Calculations on a primary N recoil in gallium mononitride [P6_3mc] (wurtzite (B4), 4-fold coordinated by Ga, 192-atom box at 0 K, initial momentum tilted about 3° from [000-1] and 3° from the bond vector toward a neighbor, with the Ga atom 1.9 Å ahead lying 0.1 Å off the recoil axis, one simulation with 74 eV transferred to the struck atom) with r2SCAN molecular dynamics (remark: the pseudopotentials are a few % off in the closest collision) yield a PKA displacement at t = 2.47 fs of 0.76 Å, a PKA displacement at t = 3.59 fs of 1.02 Å, a PKA displacement at t = 5.45 fs of 1.04 Å, a PKA displacement at t = 8.07 fs of 0.60 Å, a PKA displacement at t = 11.61 fs of 0.51 Å and a PKA displacement at t = 17.51 fs of 1.44 Å.